Calculated properties

ZrSn2GeO8 (Cmm2); SevenNet-0 (machine-learned potential); bulk modulus B_0 183 GPa